DFT results

crystal	space group	theory	bulk modulus [GPa]
Mg2Ga4Al	I4/mmm	DFT-r2SCAN	64